* V2MoSe6 in P-1, P-1 order: HSE06+D3(BJ) (remark: doubtful: it includes the strain energy of another functional's geometry) E − E(C2/m ordering) 30.59 meV per atom
* Mg2ZnCdO4 in P1, P1 order: vdW-DF (remark: doubtful: it includes the strain energy of another functional's geometry) E − E(C2/m ordering) 2.681 meV per atom
* WSeTe in Cm, No. 8: SOGGA11 (remark: doubtful: it includes the strain energy of another functional's geometry) E − E(C2/m ordering) 57.20 meV per atom
* CuAgN2C2O2 in P-1, No. 2, P-1 chemical order, 0% hetero-pairs: r2SCAN+D3(BJ) (remark: doubtful) E − E(C2/m ordering) 59.61 meV per atom
* SnGeSe2 in C2/m, No. 12: HSE06 (remark: doubtful: it includes the strain energy of another functional's geometry) E − E(C2/m ordering) -3.923 meV per atom
* HfZr2CrC4 in P1, No. 1, ordered Cm structure: MACE-MPA-0 (machine-learned potential) E − E(C2/m ordering) 5.779 meV per atom
* GaNbO4 in P1, P1 order with 62% unlike pairs: PBEsol (remark: doubtful: it relaxed to a cell whose proportions differ from the given one's by over 8%) E − E(C2/m ordering) 70.62 meV per atom
* TaNb2MoC4 in P-1, No. 2, ordered P-1 structure: r2SCAN+SOC (remark: doubtful: it includes the strain energy of another functional's geometry) E − E(C2/m ordering) -7.284 meV per atom
* Ta2SnS6 in P1, No. 1, ordered P1 structure: SG4 (remark: doubtful: it includes the strain energy of another functional's geometry) E − E(C2/m ordering) 32.59 meV per atom
* WOBr2I2 in P-1, No. 2, P-1 chemical order, 57% hetero-pairs: rev-vdW-DF2 E − E(C2/m ordering) 5.615 meV per atom
* Sb4As2SeS2 in P-1, No. 2, ordered P-1 structure: optB88-vdW (remark: doubtful: it includes the strain energy of another functional's geometry) E − E(C2/m ordering) -7.495 meV per atom
* Sc2IrNi2Pt in P1, No. 1: HSE06 (remark: doubtful: it includes the strain energy of another functional's geometry) E − E(C2/m ordering) 23.59 meV per atom
* Cd2Sn2HgTe5 in P-1, No. 2, P-1 chemical order, 56% hetero-pairs: vdW-DF2 (remark: doubtful: it includes the strain energy of another functional's geometry) E − E(C2/m ordering) -0.170 meV per atom
* WAlO4 in I41/a, No. 88: PET-MAD-S 1.6 (machine-learned potential) E − E(C2/m ordering) 139.3 meV per atom
* Ba4Cu2Au in P-1, No. 2, ordered P-1 structure: optB88-vdW (remark: doubtful: it includes the strain energy of another functional's geometry) E − E(C2/m ordering) -5.626 meV per atom
* Cs2NaLi2Br5 in P1, Cm order: LDA (remark: doubtful: it includes the strain energy of another functional's geometry) E − E(C2/m ordering) 45.79 meV per atom